[HSE06] ordered CsTe₀.₇₅Se₀.₂₅ (Pm): onset of strong absorption (10 per μm) = 2.437 eV, reflectance at 589 nm = 17.74 %, refractive index at 589 nm = 2.455, extinction coefficient at 589 nm = 0.012, refractive index at 193 nm = 1.590, extinction coefficient at 193 nm = 1.468
[TASK] Rb₃CoH₆ (Fm3̄m): onset of strong absorption (10 per μm) = 5.296 eV, reflectance at 589 nm = 7.306 %, refractive index at 589 nm = 1.741, extinction coefficient at 589 nm = 0.000, refractive index at 193 nm = 1.223, extinction coefficient at 193 nm = 1.660
[mBJ] lead orthogermanate (Pb₂GeO₄) (I4/mmm): onset of strong absorption (10 per μm) = 3.728 eV, reflectance at 589 nm = 16.61 %, refractive index at 589 nm = 2.376, extinction coefficient at 589 nm = 0.000, refractive index at 193 nm = 2.622, extinction coefficient at 193 nm = 1.327
[rev-vdW-DF2] auric fluoride (AuF₃) (C2/m) (remark: doubtful: it relaxed to a cell whose proportions differ from the given one's by over 8%): onset of strong absorption (10 per μm) = 4.424 eV, reflectance at 589 nm = 11.57 %, refractive index at 589 nm = 2.006, extinction coefficient at 589 nm = 0.194, refractive index at 193 nm = 0.810, extinction coefficient at 193 nm = 0.814
[r2SCAN] columbite-type tin(IV) oxide, uniaxial [001] strain of +2.4%, laterally clamped: onset of strong absorption (10 per μm) = 3.870 eV, reflectance at 589 nm = 13.21 %, refractive index at 589 nm = 2.137, extinction coefficient at 589 nm = 0.094, refractive index at 193 nm = 2.131, extinction coefficient at 193 nm = 0.687; vs experiment: unstrained SnO2 (P42/mnm): refractive index = 2 (mean index)
[HSE06] Rb₃ReO₄ (Imm2): onset of strong absorption (10 per μm) = 4.165 eV, reflectance at 589 nm = 9.353 %, refractive index at 589 nm = 1.881, extinction coefficient at 589 nm = 0.000, refractive index at 193 nm = 2.255, extinction coefficient at 193 nm = 0.352
[r2SCAN] scheelite-type zirconium(IV) silicate, under an applied pressure of 12 GPa: onset of strong absorption (10 per μm) = 5.127 eV, reflectance at 589 nm = 12.06 %, refractive index at 589 nm = 2.064, extinction coefficient at 589 nm = 0.000, refractive index at 193 nm = 2.670, extinction coefficient at 193 nm = 0.298; vs experiment: ZrSiO4 (zircon, I41/amd) at ambient pressure: refractive index = 1.923 (at 589 nm, approximate)
[PBEsol] InAl₅P₂As₄ (P3m1), (0001) plane strained biaxially by -1.5%: onset of strong absorption (10 per μm) = 2.535 eV, reflectance at 589 nm = 33.57 %, refractive index at 589 nm = 3.751, extinction coefficient at 589 nm = 0.113, refractive index at 193 nm = 1.220, extinction coefficient at 193 nm = 2.663
[HISS] diyttrium triselenide (Y₂Se₃) (P3̄m1), shear strain of +0.75% between the [11̄00] and [0001] directions: onset of strong absorption (10 per μm) = 3.038 eV, reflectance at 589 nm = 25.66 %, refractive index at 589 nm = 3.054, extinction coefficient at 589 nm = 0.000, refractive index at 193 nm = 2.230, extinction coefficient at 193 nm = 2.115
[r2SCAN] ordered PbS₀.₂₅Se₀.₅Te₀.₂₅ (Cmme): onset of strong absorption (10 per μm) = 1.651 eV, reflectance at 589 nm = 53.10 %, refractive index at 589 nm = 5.789, refractive index at 193 nm = 0.897, extinction coefficient at 193 nm = 1.316
[mBJ] ordered Sc₀.₆₂₅Ga₀.₃₇₅N (C222): onset of strong absorption (10 per μm) = 3.247 eV, reflectance at 589 nm = 24.06 %, refractive index at 589 nm = 2.926, extinction coefficient at 589 nm = 0.002, refractive index at 193 nm = 2.550, extinction coefficient at 193 nm = 1.915
[SG4] MgGeS₃ (Pnma): onset of strong absorption (10 per μm) = 1.245 eV, reflectance at 589 nm = 40.13 %, refractive index at 589 nm = 3.402, extinction coefficient at 589 nm = 1.831, refractive index at 193 nm = 2.124, extinction coefficient at 193 nm = 2.360
[PBEsol] lithium orthoarsenate (Li₃AsO₄) (P4̄3n), (001) plane strained biaxially by -3%: onset of strong absorption (10 per μm) = 4.833 eV, reflectance at 589 nm = 9.126 %, refractive index at 589 nm = 1.866, extinction coefficient at 589 nm = 0.000, refractive index at 193 nm = 2.075, extinction coefficient at 193 nm = 0.802
[HSE06] ZnPtO₃ (Cmmm): onset of strong absorption (10 per μm) = 3.603 eV, reflectance at 589 nm = 19.56 %, refractive index at 589 nm = 2.586, extinction coefficient at 589 nm = 0.000, refractive index at 193 nm = 2.520, extinction coefficient at 193 nm = 1.982
[r2SCAN] Sr4TaSbN2O6 (Amm2): onset of strong absorption (10 per μm) = 4.585 eV, reflectance at 589 nm = 13.70 %, refractive index at 589 nm = 2.175, extinction coefficient at 589 nm = 0.000, refractive index at 193 nm = 1.846, extinction coefficient at 193 nm = 1.120
[DD-PBE0] sodium hexafluoroscandate (Na₃ScF₆) (Fm3̄m): onset of strong absorption (10 per μm) = 12.07 eV, reflectance at 589 nm = 1.628 %, refractive index at 589 nm = 1.292, extinction coefficient at 589 nm = 0.000, refractive index at 193 nm = 1.328, extinction coefficient at 193 nm = 0.000; vs experiment: Na3ScF6 (β, P21/c): refractive index = 1.368 (at 589 nm, in the basal plane)
[r2SCAN0] FrLiHgTe2 (I-4m2): onset of strong absorption (10 per μm) = 2.990 eV, reflectance at 589 nm = 21.28 %, refractive index at 589 nm = 2.713, extinction coefficient at 589 nm = 0.004, refractive index at 193 nm = 2.450, extinction coefficient at 193 nm = 1.745
[mBJ] silver indium ditelluride (AgInTe₂) (Pca2₁): onset of strong absorption (10 per μm) = 1.594 eV, reflectance at 589 nm = 28.51 %, refractive index at 589 nm = 2.954, extinction coefficient at 589 nm = 0.945, refractive index at 193 nm = 1.505, extinction coefficient at 193 nm = 1.912; vs experiment: AgInTe2 (chalcopyrite, I-42d): refractive index = 3.4
[r2SCAN+D3(BJ)] Sb₂STe₂ (P2/m), uniaxial [010] strain of +2%, laterally clamped: onset of strong absorption (10 per μm) = 0.963 eV, reflectance at 589 nm = 62.12 %, refractive index at 589 nm = 5.152, extinction coefficient at 589 nm = 4.070, refractive index at 193 nm = 0.972, extinction coefficient at 193 nm = 1.454
[PBEsol] NaCuSe (Cmme): onset of strong absorption (10 per μm) = 2.854 eV, reflectance at 589 nm = 21.45 %, refractive index at 589 nm = 2.725, extinction coefficient at 589 nm = 0.019, refractive index at 193 nm = 1.444, extinction coefficient at 193 nm = 1.430
[HSE06+D3] beta-gallium monoselenide (P6₃/mmc), uniaxial [0001] strain of +1%, laterally clamped: onset of strong absorption (10 per μm) = 3.636 eV, reflectance at 589 nm = 21.61 %, refractive index at 589 nm = 2.738, extinction coefficient at 589 nm = 0.012, refractive index at 193 nm = 2.028, extinction coefficient at 193 nm = 2.086; vs experiment: unstrained GaSe (phase not stated): refractive index = 2.6 (mid-infrared)
[r2SCAN] Rb₂VSeCl₅ (I4mm), in the unit cell of Rb₂NbSeCl₅: onset of strong absorption (10 per μm) = 1.732 eV, reflectance at 589 nm = 27.06 %, refractive index at 589 nm = 2.554, extinction coefficient at 589 nm = 1.172, refractive index at 193 nm = 1.246, extinction coefficient at 193 nm = 0.339
[PBEsol] TlSrF₃ (Pm3̄m): onset of strong absorption (10 per μm) = 4.604 eV, reflectance at 589 nm = 7.734 %, refractive index at 589 nm = 1.770, extinction coefficient at 589 nm = 0.000, refractive index at 193 nm = 1.672, extinction coefficient at 193 nm = 0.924
[PBEsol] Ag₂HgSiS₄ (Pmn2₁), (001) plane strained biaxially by -1.5%: onset of strong absorption (10 per μm) = 2.183 eV, reflectance at 589 nm = 28.27 %, refractive index at 589 nm = 3.212, extinction coefficient at 589 nm = 0.412, refractive index at 193 nm = 1.997, extinction coefficient at 193 nm = 1.695
[evGW0@r2SCAN] LaBiAl₂O₆ (P3̄m1): onset of strong absorption (10 per μm) = 5.371 eV, reflectance at 589 nm = 11.66 %, refractive index at 589 nm = 2.037, extinction coefficient at 589 nm = 0.000, refractive index at 193 nm = 2.482, extinction coefficient at 193 nm = 0.812
[SCAN+rVV10] Au₂GaAsSe₄ (I4̄): onset of strong absorption (10 per μm) = 1.115 eV, reflectance at 589 nm = 40.79 %, refractive index at 589 nm = 2.956, extinction coefficient at 589 nm = 2.078, refractive index at 193 nm = 1.977, extinction coefficient at 193 nm = 1.877
[N12-SX] Cd₄Hf₃SnO₁₂ (P1̄): onset of strong absorption (10 per μm) = 5.071 eV, reflectance at 589 nm = 11.77 %, refractive index at 589 nm = 2.045, extinction coefficient at 589 nm = 0.000, refractive index at 193 nm = 2.508, extinction coefficient at 193 nm = 0.435
[GW (G0W0@PBE)] AuSbS₂ (Pnma): onset of strong absorption (10 per μm) = 1.830 eV, reflectance at 589 nm = 43.25 %, refractive index at 589 nm = 4.572, extinction coefficient at 589 nm = 1.086, refractive index at 193 nm = 1.781, extinction coefficient at 193 nm = 1.960
[DD-RSH-CAM] BaSb₂Nb₂O₉ (I4/mmm): onset of strong absorption (10 per μm) = 4.848 eV, reflectance at 589 nm = 16.54 %, refractive index at 589 nm = 2.371, extinction coefficient at 589 nm = 0.000, refractive index at 193 nm = 3.075, extinction coefficient at 193 nm = 1.431
[r2SCAN] SrCaMo2O8 (I-4): onset of strong absorption (10 per μm) = 4.372 eV, reflectance at 589 nm = 13.83 %, refractive index at 589 nm = 2.184, extinction coefficient at 589 nm = 0.000, refractive index at 193 nm = 2.092
[LDA] barium zinc oxide (BaZnO₂) (P4/nmm): onset of strong absorption (10 per μm) = 3.426 eV, reflectance at 589 nm = 15.74 %, refractive index at 589 nm = 2.316, extinction coefficient at 589 nm = 0.000, refractive index at 193 nm = 2.486, extinction coefficient at 193 nm = 1.190
[r2SCAN] Ba₂CuInO₃S (P4/nmm): onset of strong absorption (10 per μm) = 2.943 eV, reflectance at 589 nm = 17.52 %, refractive index at 589 nm = 2.429, extinction coefficient at 589 nm = 0.148, refractive index at 193 nm = 2.552, extinction coefficient at 193 nm = 1.020